Calculated properties

ScAl3 (Pm-3m, #221) (L12 structure, in shear on (111) along [1-10], other stresses relaxed) was studied in r2SCAN, where its bond distance r_Al–Sc (bond with the largest elongation, shear strain 0%) equals 2.887 Å, its bond distance r_Al–Sc (bond with the largest elongation, shear strain 1.4%) equals 2.904 Å, its bond distance r_Al–Sc (bond with the largest elongation, shear strain 3.5%) equals 2.932 Å, its bond distance r_Al–Sc (bond with the largest elongation, shear strain 7%) equals 2.983 Å, its bond distance r_Al–Sc (bond with the largest elongation, shear strain 10.5%) equals 3.046 Å and its bond distance r_Al–Sc (bond with the largest elongation, shear strain 14%) equals 3.118 Å.